Calculated properties

Formula; Case; Functional; Remark; ΔE_seg (bulk Mo substitutional reference, negative = exothermic segregation) [eV]
Ti at the Σ3 (111)[1-10] symmetric tilt grain boundary in bcc Mo; substituting for Mo 2.9 Å from the boundary plane, one solute atom per 0.69 nm²; DFT-r2SCAN; this method missed its lab check; 0.21